First-principles data

PBE predicts that CsB₂F₇ in P4̄2₁m has a mass density of 2.62 g/cc, a formation energy ΔEcp relative to the most competing phases of 4 meV atom⁻¹ and a cohesion energy of 5.08 eV per atom.

r2SCAN predicts that BaAuPb in P63/mmc has an atomic volume of 33 Å³ per atom.

PBEsol predicts that Sr₂BeCrN₄ in Cmc2₁ has a calculated band gap of 1.4 eV.

r2SCAN+U predicts that VOF2 in Cc has an atomic volume of 13 Å³ per atom.